Q: What does r²SCAN give for a Zn atom (bonded to 4 O; 3.97 Å from the defect) at an O vacancy (charge +2; the missing O was bonded to 1 In, 1 Ga and 2 Zn; nearest metals Ga at 2.4 Å, In at 2.5 Å, Zn at 2.5 Å, Zn at 2.8 Å and Ga at 3.2 Å) in low-density a-InGaZnO<sub>4</sub> model with ρ = 5.53 g·cm⁻³ (remark: not checked against measurements; a learned potential made the glass; without the cell's charged background, about 0.2 eV higher per unit of positive charge; with the core hole its sign may differ)?
A: The initial-state Zn 1s binding-energy shift (relative to its element's mean in the defect-free film) is 0.11 eV and the initial-state Zn 1s binding-energy shift (relative to the same atom without the defect) is 0.08 eV.